Simulation summary

rev-vdW-DF2 gives Nb2SnReSe8 (space group Cm) (+2.25% uniaxial strain along [010]) (remark: doubtful: the average over energy may be far from the value at the Fermi level itself, and can even change the other way) a density of states N(E) averaged over approximately EF ± 0.4 eV of 0.440 states/eV per atom.